{"compound": "Sb1 Si1 Te3", "space_group": "R-3, rhombohedral", "method": "r2SCAN+D4", "theoretical Kane parameter Ep for the transition across the lowest direct bandgap [eV]": 0.85}
{"compound": "Ag2 Hg1 Se2 Sn1 Te2", "space_group": "C2, monoclinic", "system": "carriers: electrons", "method": "HSE06", "minimum eigenvalue of the electron effective mass tensor at the HSE06 level [m_0]": 0.07, "largest principal electron effective mass (HSE06) [m_0]": 0.09, "assured m*_DOS,e (HSE06) [m_0]": 0.06, "HSE06 Fermi surface complexity factor for electrons": 0.7, "assured Nv*K* for electrons (HSE06)": 0.7, "smallest HSE06 direct gap between the first and second conduction bands near the band edge [eV]": 2.02}
{"compound": "Li2 Pd3 Pt1", "space_group": "C2/m, monoclinic", "method": "the Boltzmann equation for a metal (on r2SCAN's electron-phonon coupling, with PBEsol's spin-orbit correction)", "electron mean free path λ at 300 K (r2SCAN, with any SOC correction) [nm]": 8.0, "phonon contribution to the electrical resistivity at 300 K at the r2SCAN level, with any spin-orbit coupling (SOC) correction included [μΩ-cm]": 15.26, "electrical resistivity of a square nanowire 8 nm wide at 300 K (r2SCAN, with any SOC correction) [μΩ-cm]": 24.5, "τ_Drude (300 K, r2SCAN, SOC-corrected where applicable) [fs]": 14.8, "electrical resistivity anisotropy ratio (max/min)": 1.59, "ρph(300 K) along the most conductive axis [μΩ-cm]": 12.67}
{"compound": "Ga2 Ti1", "space_group": "I4_1/amd, tetragonal", "method": "r2SCAN with the coupling to phonons", "γ (r2SCAN, with SOC correction if any) [mJ/(mol K²)]": 2.54}
{"compound": "Bi2O3", "space_group": "Pccn", "system": "(110) surface", "method": "r2SCAN", "surface energy σ [J/m²]": 0.20}
{"compound": "Cr1 O6 Pb3", "space_group": "Cmc2_1, orthorhombic", "method": "r2SCAN+U", "net magnetization [μB per atom]": 0.00}
{"compound": "Cl3 Li1 Mn1", "space_group": "R-3, rhombohedral", "method": "r2SCAN+U+rVV10", "volume per atom [A^3/atom]": 20.3}
{"compound": "La3Bi2Se", "space_group": "Immm", "method": "r2SCAN, from the Fermi surface", "average plasma frequency [eV]": 3.09}